First-principles data

gas-phase dissociation ScCl2(NEt2) → ScCl2 + NEt2 by PBE0-D3(BJ)//ωB97X-D3(BJ) (remark: not checked against measurements) => dissociation energy at 0 K 3.88 eV
gas-phase dissociation VCl3(NEt2) → VCl3 + NEt2 by B2GP-PLYP-D3(BJ)//ωB97X-D3(BJ) (remark: not checked against measurements; spin-contaminated) => dissociation energy at 0 K 2.30 eV